* K2Mn3V2O8(OH)2 (C2/m): r2SCAN+U Neel temperature 40 K, mean field temperature 171 K, Curie Weiss temperature -163 K, magnon bandwidth 16 meV, fastest magnon speed 4.5 km/s [experiment: Néel temperature = 50 K]
* Al8Si (I4/mmm): r²SCAN (remark: metallic, and in good metals electrons carry most of the heat) electronic thermal conductivity by Wiedemann Franz at 300 K 170 W/(m K), bulk over shear modulus 2.49, longitudinal sound speed 7.06 km/s, transverse sound speed 3.61 km/s, mean sound speed 4.05 km/s, Debye temperature 482 K, minimum lattice thermal conductivity 1.3 W/(m K)